Simulation summary

With PBEsol, we obtain for cubic Sc3NiAl4 (Im-3m, cubic) a volumetric mass density of 3.625 g/cc, an avg. NN distance r_NN of 2.820 Å, a unit-cell edge length a of 6.513 Å, a mean nearest-neighbour (NN) distance of scandium for a coordination number of 8 of 2.820 Å and a mean nearest-neighbour (NN) distance of nickel for a coordination number of 8 of 2.820 Å.
With TM, we obtain for cubic RuPt7 (Fm-3m, cubic) a mean atomic volume of 14.9 Å^3/atom.
With WC, we obtain for trigonal Pd2CuSn2 (P-3m1, trigonal) (using the Pd2AgSn2 cell parameters) (remark: without LO-TO splitting) an ω_max(Γ) of 184 cm-1.
With MS-PBEl, we obtain for trigonal Ti3WAl2 (P-3m1, trigonal) a density of electronic states g(E) within roughly 0.2 eV on either side of the Fermi level of 0.379 states/eV per atom.
Calculations on tetragonal RuPtCoNi5 (P4/mmm, tetragonal) with SevenNet-0 (machine-learned potential) (remark: without LO-TO splitting) yield an ω_max(Γ) of 257 cm-1.
When unstrained GeO2 (rutile, P42/mnm) is measured, the band gap is 4.68 eV. With HSE06, we obtain for beta-cristobalite-type germanium dioxide (I-42d, tetragonal) (uniaxial strain ε = -1.2% along [001]) a computed minimum vertical band gap of 6.050 eV, an E(ε) − E(0) of 0.339 meV/atom and a uniaxial stress σ (positive in tension) of -0.417 GPa.
With PBEsol, we obtain for tetragonal PtCuAg2 (P4mm, tetragonal) a ΔH_f of -0.02 eV per atom.
With vdW-DF-cx, we obtain for orthorhombic Ba2PtO4 (Pbam, orthorhombic) a G_H of 36.31 GPa, a VRH Young's modulus of 96.92 GPa, a Poisson's ratio (Hill) of 0.335, a polycrystalline longitudinal sound velocity of 4.290 km/s and an isotropic aggregate V_S of 2.138 km/s.